Computed values

r²SCAN+rVV10 predicts that the etch step (*Si)2(*SiH)SiH + H(g) → (*Si)(*SiH)SiH2 + *Si• (H• breaking the Si-Si back bond; biaxially strained by -2%) on Si(100)-(2×1), with one H on each dimer atom (1.14 nm² cell) has a length of the newly formed Si–H bond in the product of 1.50 Å.
RPBE//r²SCAN+rVV10 predicts that the reaction Et* → CH2=CH2* + H* (ligand's decomposition on a metal; following C2H6 → Et* + H) on bare W(110) (1.13 nm² cell) (remark: not checked against measurements) has an energy change of the reaction of -0.34 eV and a reaction energy for forming the product at the most favorable site found of -0.56 eV.